DFT results

Compound  System  Functional  Remark  Result
amorphous Ga-Zn-O with Ga:Zn = 5:1  O atom (neighbours Ga at 1.84 Å (which has 4 O), Ga at 1.85 Å (4 O), Ga at 1.93 Å (3 O); 3.67 Å from the defect) at an O vacancy (charge +1; the missing O was bonded to 3 Ga; nearest metals Ga at 1.8 Å, Ga at 2.1 Å, Ga at 2.6 Å, Ga at 3.1 Å and Ga at 3.1 Å)  HSE06 on r2SCAN geometries  a learned potential made the glass; this form is never the stable one in HSE06  s-channel spin population in the atom's projector augmented-wave sphere 0.007 electrons; on-site p spin magnetisation within the PAW radius 0.037 electrons
amorphous InGaZnO4 of low density (5.24 g/cm³)  In atom (neighbours O at 2.12, 2.13, 2.14, 2.17 and 2.20 Å; nearest metal Zn at 3.12 Å; 5.33 Å from the defect) at an O vacancy (charge +1; the missing O was bonded to 1 Ga and 2 Zn; nearest metals Ga at 1.9 Å, Zn at 2.3 Å, Zn at 2.3 Å, Zn at 3.1 Å and In at 3.7 Å)  LAK on r2SCAN geometries  a learned potential made the glass; this form is never the stable one in HSE06  s-channel spin population in the atom's projector augmented-wave sphere 0.005 electrons; on-site p spin magnetisation within the PAW radius 0.001 electrons; d-projected spin population within the atomic PAW sphere 0.000 electrons